DFT results

Ni5Ge (nickel germanide) (space group C2/m, monoclinic)
functional: MACE-MPA-0 (machine-learned potential)
minimum optical phonon frequency ω_min at the Γ point (imaginary modes negative): 133.1 1/cm